Simulation summary

compound & symmetry & case & method & remark & result \\
\hline
ZnNiFe4O8 & R3m & - & r2SCAN+U & - & 1D u$_{rms}$(Zn) at 298 K 0.074 Å; 1D u$_{rms}$(Ni) at 298 K 0.076 Å; 1D u$_{rms}$(Fe) at 298 K 0.070 Å; 1D u$_{rms}$(O) at 298 K 0.074 Å \\
Na5GdMo4O16 & I41/a & - & DFT-r2SCAN & - & 1D u$_{rms}$(Na) at 0 K 0.068 Å; 1D u$_{rms}$(Gd) at 0 K 0.032 Å; 1D u$_{rms}$(Mo) at 0 K 0.037 Å; 1D u$_{rms}$(O) at 0 K 0.064 Å \\
SrAl$_{2}$P$_{4}$O$_{14}$ & P-1, #2 & - & DFT-r2SCAN & - & mean atomic volume 11.4 Å³/atom \\
Li2O & Fm-3m & at 300 K & DFT-r2SCAN & - & upper cut-off frequency enclosing 50% of the integrated spectral thermal conductivity κ(ω) 232 1/cm; upper cut-off frequency enclosing 90% of the integrated spectral thermal conductivity κ(ω) 431 1/cm \\
SnCdCuAgSe$_{4}$ & I-4, #82 & for T = 300 K & r2SCAN+rVV10 & - & upper cut-off frequency enclosing 50% of the integrated spectral thermal conductivity κ(ω) 23 1/cm; upper cut-off frequency enclosing 90% of the integrated spectral thermal conductivity κ(ω) 82 1/cm \\
Ru$_{2}$SbAs$_{3}$ & Pm, #6 & - & HSE06+SOC & - & largest principal value of the undoped σ/τ tensor at 300 K 1.1e-05 ×10¹⁸ per Ω m s; largest principal value of the undoped σ/τ tensor at 600 K 0.019 ×10¹⁸ per Ω m s; largest principal value of the undoped σ/τ tensor at 900 K 0.29 ×10¹⁸ per Ω m s; intrinsic conductivity per relaxation time σ/τ at 300 K along the second most conductive axis 7.3e-06 ×10¹⁸ per Ω m s; intrinsic conductivity per relaxation time σ/τ at 600 K along the second most conductive axis 0.013 ×10¹⁸ per Ω m s; intrinsic conductivity per relaxation time σ/τ at 900 K along the second most conductive axis 0.22 ×10¹⁸ per Ω m s \\
Ga$_{4}$TeSe$_{3}$ & P6$_{3}$mc, #186 & for T = 300 K & r2SCAN+rVV10 & - & cubic anharmonic force as a percentage of the harmonic force at classical thermal displacements 17; 4ph percentage of the scattering rate of heat-carrying modes 9; percent of lattice heat conduction due to interband phonon tunneling 0.00 \\
α-bismuth tantalate & - & - & DFT-r2SCAN & - & rms displacement of O along the a axis at 298 K 0.088 Å; rms vibrational amplitude of O in the b direction at 298 K 0.091 Å; root mean square atomic displacement (O, ∥ c, 298 K) 0.102 Å \\
CdMgS$_{2}$ & Cm, #8 & - & DFT-r2SCAN & - & powder d$_{eff}$ 5.61 pm/V; maximum second-order NLO coefficient d for co-polarized fundamental and SH waves 8.01 pm/V; Miller's rule coefficient Δ 0.129 pm/V \\
antiperovskite InSc$_{3}$N & - & for T = 300 K & DFT-r2SCAN & - & cubic anharmonic force as a percentage of the harmonic force at classical thermal displacements 12; 4ph percentage of the scattering rate of heat-carrying modes 8; percent of lattice heat conduction due to interband phonon tunneling 1 \\
triclinic calcium arsenate fluoride apatite & - & CB electrons & r2SCAN+SOC & - & thermoelectric power (TEP) at 600 K with doping of 1e+18 per cubic centimetre -494 uV/K; thermoelectric power (TEP) at 600 K with doping of 1e+19 per cubic centimetre -298 uV/K; thermoelectric power (TEP) at 600 K with doping of 1e+20 per cubic centimetre -125 uV/K \\
NaCl-type dysprosium arsenide & - & - & r2SCAN+SOC & The undoped crystal's own electrons and holes change the coefficient by 10 μV/K or more up to 10²⁰ per cm³ at 300 K, up to 10²¹ at 600 K and up to 10²¹ at 900 K, and the second set's often at heavier doping and lower temperature too. Those values, of which some even have their sign reversed, hang on the overlap, and on giving electrons and holes the same relaxation time. r2SCAN can close a real gap. In the DFT code and without spin-orbit coupling, HSE06 gives these bands no gap & S (undoped, 300 K) -7 uV/K; S (undoped, 600 K) -14 uV/K; S (undoped, 900 K) -19 uV/K \\
sellaite (magnesium fluoride) & - & for T = 600 K & DFT-r2SCAN & - & median MFP of heat-carrying phonons 5.8 nm; median group speed of heat-conducting phonon modes 3.8 km/s; median phonon lifetime (heat-carrying modes) 1.6 ps \\
In$_{3}$AsO$_{7}$ & C222$_{1}$, #20 & - & DFT-HSE06 & - & electronic dielectric constant 4.16; refractive index 2.04; birefringence 0.032; electronic zero-frequency reflectivity R(0) 0.117; α$_{el}$ 15.3 Å³ per formula unit \\
CaSi6N8 & Imm2 & - & DFT-r2SCAN & signs depend on the cell's orientation & d33 coefficient for second-harmonic generation 2.70 pm/V; d32 coefficient for second-harmonic generation -1.83 pm/V; d31 coefficient for second-harmonic generation 0.27 pm/V \\
rubidium hexatitanate & C2/m, #12 & for T = 300 K & DFT-r2SCAN & - & 50% thermal conductivity accumulation frequency at 100 nm grain size 98 1/cm; 90% thermal conductivity accumulation frequency at 100 nm grain size 333 1/cm \\